Calculated properties

[HSE06+D3] rhombohedral GaSF (R3m), under 8 GPa pressure (remark: doubtful: two programs disagree under rVV10): shortest distance from Ga to its first shell of neighbours = 1.756 Å, longest distance from Ga to its first shell of neighbours = 1.756 Å
[r²SCAN] wolframite-type GaTaO4 (P2/c): shortest distance from Ga to its first shell of neighbours = 1.952 Å, longest distance from Ga to its first shell of neighbours = 2.042 Å
[r²SCAN] monoclinic InGa3AsSb3 (Cm): shortest distance from Ga to its first shell of neighbours = 2.672 Å, longest distance from Ga to its first shell of neighbours = 2.965 Å
[r²SCAN] monoclinic ordered Ga0.25Al0.75N (C2/m): shortest distance from Ga to its first shell of neighbours = 2.071 Å, longest distance from Ga to its first shell of neighbours = 2.078 Å
[r²SCAN] MgGa4O7 (C2/c): shortest distance from Ga to its first shell of neighbours = 1.804 Å, longest distance from Ga to its first shell of neighbours = 1.884 Å
[r²SCAN] monoclinic W2AlGaS8 (Cm): shortest distance from Ga to its first shell of neighbours = 2.315 Å, longest distance from Ga to its first shell of neighbours = 2.425 Å
[r²SCAN] orthorhombic SrCa2Ga4 (Immm), +3.6% (001) biaxial strain (remark: doubtful: the k-mesh, or the interpolation on it, may be too coarse): shortest distance from Ga to its first shell of neighbours = 2.536 Å
[r²SCAN] Ga3AlN2As2 (Cm): shortest distance from Ga to its first shell of neighbours = 1.959 Å, longest distance from Ga to its first shell of neighbours = 2.436 Å
[HSE] monoclinic Cs2Ga2As2O (C2/m): shortest distance from Ga to its first shell of neighbours = 1.872 Å, longest distance from Ga to its first shell of neighbours = 1.872 Å
[r²SCAN] GaAlP2 (C2/m): shortest distance from Ga to its first shell of neighbours = 2.389 Å, longest distance from Ga to its first shell of neighbours = 2.514 Å
[HSE] Ga3Al2As3P2 (Cm): shortest distance from Ga to its first shell of neighbours = 2.370 Å, longest distance from Ga to its first shell of neighbours = 2.461 Å
[HSE] monoclinic Ag2Ga2STe3 (C2): shortest distance from Ga to its first shell of neighbours = 2.329 Å, longest distance from Ga to its first shell of neighbours = 2.638 Å
[r²SCAN] monoclinic CaGaAlSe2S2 (P21), +0.8% (010) biaxial strain (remark: doubtful: two programs disagree under PBEsol): shortest distance from Ga to its first shell of neighbours = 2.274 Å